{"compound": "amorphous oxide of Ga and Zn in the atomic ratio 5:1", "system": "Ga atom (bonded to 4 O at 1.83 to 1.87 Å) (the 3rd highest in coupling of 3 such), defect-free, quenched sample 4", "method": "DFT (r2SCAN)", "remark": "such values missed their lab check; a learned potential made the glass", "NQCC C_Q for Ga-71 [MHz]": -17.1, "EFG asymmetry parameter η": 0.84}
{"compound": "amorphous oxide of In and Ga in the atomic ratio 1:5", "system": "Ga atom (bonded to 5 O; 3.82 Å from the defect) at interstitial H (charge -1; as H on metal; nearest metals Ga at 1.5 Å, Ga at 2.3 Å, Ga at 2.9 Å, Ga at 3.3 Å and In at 3.4 Å)", "method": "HSE06 on r2SCAN geometries", "remark": "such values missed their lab check; a learned potential made the glass; usually not the lowest form at this charge", "NQCC C_Q for Ga-71 [MHz]": -16.6}
{"compound": "amorphous mixed oxide of indium, gallium and zinc in the atomic proportions 1:3:6", "system": "Ga atom (bonded to 4 O; 3.67 Å from the defect) at an O vacancy (charge +2; the missing O was bonded to 1 Ga and 3 Zn; nearest metals Zn at 2.2 Å, Ga at 2.3 Å, Zn at 2.5 Å, Zn at 2.6 Å and Ga at 3.1 Å)", "method": "HSE06 on r2SCAN geometries", "remark": "such values missed their lab check; a learned potential made the glass; includes a lasting rearrangement of the glass", "NQCC C_Q for Ga-71 [MHz]": 12.8}
{"compound": "amorphous oxide of Ga and Zn in the atomic ratio 2:1", "system": "Ga atom (bonded to 4 O; 3.12 Å from the defect) at an O vacancy (charge 0; the missing O was bonded to 2 Ga and 1 Zn; nearest metals Zn at 1.6 Å, Ga at 1.7 Å, Ga at 2.4 Å, Ga at 3.1 Å and Ga at 3.2 Å)", "method": "DFT (r2SCAN)", "remark": "such values missed their lab check; a learned potential made the glass", "NQCC C_Q for Ga-71 [MHz]": 17.5, "EFG asymmetry parameter η": 0.75}
{"compound": "amorphous oxide of Ga and Zn in the atomic ratio 1:1", "system": "Ga atom (bonded to 4 O; 3.94 Å from the defect) at an O vacancy holding one H (charge -1; as H on metal; the missing O was bonded to 1 Ga and 2 Zn; nearest metals Zn at 1.5 Å, Zn at 2.1 Å, Ga at 2.7 Å, Ga at 2.9 Å and Ga at 3.4 Å)", "method": "LAK on r2SCAN geometries", "remark": "such values missed their lab check; a learned potential made the glass; metals trap two of the electrons", "NQCC C_Q for Ga-71 [MHz]": 15.1}
{"compound": "amorphous InGaZnO4", "system": "Ga atom (neighbours O at 1.86, 1.87, 1.91 and 2.19 Å; H at 1.66 Å; nearest metal Zn at 3.03 Å; 1.66 Å from the defect) at an O vacancy holding one H (charge -1; as H on metal; the missing O was bonded to 2 In and 1 Zn; nearest metals In at 1.8 Å, In at 1.9 Å, Zn at 2.2 Å, Ga at 2.8 Å and Ga at 3.0 Å)", "method": "HSE06 on r2SCAN geometries", "remark": "such values missed their lab check; a learned potential made the glass; the structure isn't a minimum in HSE06; it may ionize in a larger cell; metals trap two of the electrons, and in HSE06 such forms are almost never as stable as charge +1; the sign means little, as η is near 1", "NQCC C_Q for Ga-71 [MHz]": 10.5, "EFG asymmetry parameter η": 0.97}
{"compound": "amorphous mixed oxide of indium, gallium and zinc in the atomic proportions 3:2:1", "system": "Ga atom (bonded to 4 O; 3.74 Å from the defect) at an O vacancy (charge 0; the missing O was bonded to 3 In and 1 Zn; nearest metals In at 1.9 Å, Zn at 1.9 Å, In at 2.1 Å, In at 3.2 Å and Zn at 3.5 Å)", "method": "DFT (r2SCAN)", "remark": "such values missed their lab check; a learned potential made the glass; it may ionize in a larger cell", "NQCC C_Q for Ga-71 [MHz]": 15.7, "EFG asymmetry parameter η": 0.30}
{"compound": "amorphous In-Ga-Zn oxide (In:Ga:Zn = 1:4:1)", "system": "Ga atom (bonded to 4 O; 3.32 Å from the defect) at interstitial H (charge -1; as a hydroxyl; nearest metals Ga at 2.4 Å, Ga at 2.7 Å, In at 2.8 Å, In at 3.0 Å and Ga at 3.1 Å)", "method": "LAK on r2SCAN geometries", "remark": "such values missed their lab check; a learned potential made the glass; metals trap two of the electrons, and in HSE06 such forms are almost never as stable as charge +1; the sign means little, as η is near 1", "NQCC C_Q for Ga-71 [MHz]": -25.1}
{"compound": "amorphous Ga₂O₃ (a-Ga₂O₃)", "system": "Ga atom (bonded to 4 O; 3.78 Å from the defect) at an O vacancy with one H 2.3 Å away (charge -1; as H on metal; the missing O was bonded to 3 Ga; the metals nearest to the vacant site are Ga at 1.0 Å, Ga at 1.7 Å, Ga at 3.0 Å, Ga at 3.5 Å and Ga at 3.6 Å)", "method": "LAK on r2SCAN geometries", "remark": "such values missed their lab check; a learned potential made the glass; metals trap two of the electrons; includes a lasting rearrangement of the glass", "NQCC C_Q for Ga-71 [MHz]": -27.9}
{"compound": "amorphous oxide of In and Ga in the atomic ratio 1:2", "system": "Ga atom (bonded to 5 O; 3.33 Å from the defect) at an O vacancy (charge +2; the missing O was bonded to 2 In and 1 Ga; nearest metals In at 2.1 Å, Ga at 2.2 Å, In at 2.5 Å, In at 2.9 Å and In at 3.1 Å)", "method": "DFT (r2SCAN)", "remark": "such values missed their lab check; a learned potential made the glass; includes a lasting rearrangement of the glass", "NQCC C_Q for Ga-71 [MHz]": 22.4, "EFG asymmetry parameter η": 0.18}
{"compound": "amorphous In-Ga-Zn oxide (In:Ga:Zn = 3:1:1)", "system": "Ga atom (bonded to 4 O; 3.53 Å from the defect) at an O vacancy (charge 0; the missing O was bonded to 2 In and 1 Ga; nearest metals In at 1.4 Å, Ga at 1.8 Å, In at 2.9 Å, In at 3.3 Å and Zn at 3.5 Å)", "method": "DFT (r2SCAN)", "remark": "such values missed their lab check; a learned potential made the glass; includes a lasting rearrangement of the glass", "NQCC C_Q for Ga-71 [MHz]": -14.9, "EFG asymmetry parameter η": 0.45}
{"compound": "amorphous mixed oxide of indium, gallium and zinc in the atomic proportions 2:3:1", "system": "Ga atom (neighbours O at 1.88, 1.92, 1.94 and 2.00 Å; H at 1.61 Å; nearest metal Ga at 2.99 Å; 1.61 Å from the defect) at an O vacancy holding one H (charge -1; as H on metal; the missing O was bonded to 1 In, 2 Ga and 1 Zn; nearest metals In at 1.6 Å, Ga at 2.0 Å, Ga at 2.1 Å, Zn at 2.7 Å and Ga at 3.5 Å)", "method": "LAK on r2SCAN geometries", "remark": "such values missed their lab check; a learned potential made the glass; it may ionize in a larger cell; metals trap two of the electrons, and in HSE06 such forms are almost never as stable as charge +1", "NQCC C_Q for Ga-71 [MHz]": 24.8, "EFG asymmetry parameter η": 0.86}
{"compound": "amorphous mixed oxide of indium, gallium and zinc in the atomic proportions 1:3:2", "system": "Ga atom (bonded to 4 O at 1.79 to 1.86 Å), defect-free, quenched sample 8", "method": "DFT (r2SCAN)", "remark": "such values missed their lab check; a learned potential made the glass", "NQCC C_Q for Ga-71 [MHz]": -14.5, "EFG asymmetry parameter η": 0.35}
{"compound": "amorphous oxide of In and Ga in the atomic ratio 3:1", "system": "Ga atom (bonded to 5 O at 1.82 to 2.12 Å), defect-free, quenched sample 7", "method": "HSE06 on r2SCAN geometries", "remark": "such values missed their lab check; a learned potential made the glass", "NQCC C_Q for Ga-71 [MHz]": 21.9}
{"compound": "amorphous mixed oxide of indium, gallium and zinc in the atomic proportions 2:1:2", "system": "Ga atom (bonded to 4 O at 1.84 to 1.90 Å), defect-free, quenched sample 5", "method": "HSE06 on r2SCAN geometries", "remark": "such values missed their lab check; a learned potential made the glass", "NQCC C_Q for Ga-71 [MHz]": 24.2}
{"compound": "amorphous In-Ga-Zn oxide (In:Ga:Zn = 1:2:1)", "system": "Ga atom (bonded to 5 O; 3.95 Å from the defect) at interstitial H (charge -1; as H on metal; nearest metals Zn at 1.6 Å, Ga at 1.8 Å, Ga at 2.6 Å, Ga at 3.2 Å and In at 3.2 Å)", "method": "HSE06 on r2SCAN geometries", "remark": "such values missed their lab check; a learned potential made the glass; usually not the lowest form at this charge; includes a lasting rearrangement of the glass", "NQCC C_Q for Ga-71 [MHz]": -18.6}